According to r2SCAN, Cd migration by the vacancy mechanism in TiB2 [P6/mmm] (on Ti's site, paired with a vacancy of Ti) has a net atomic charge of Cd from Bader analysis, lowest-energy state of 0.76 e, a local magnetic moment on Cd in the most stable configuration of 0 μ_B, a relaxation volume in the lowest-energy state of 5.1 Å³, a shortest Cd–B interatomic distance in the most stable configuration of 2.37 Å and a shortest Cd–Ti interatomic distance in the most stable configuration of 2.94 Å.

According to PBEsol at r²SCAN's lattice, the B–B complex (B(C)–B(Si)) in beta-carborundum (3C polytype, charge -1, C3v symmetry, local vibrational mode: the highest of 2, mostly of atoms other than the defect's B and B, in a phonon gap) (remark: its lab check passed, but had no case like this) has a harm. freq. of 715 cm^-1.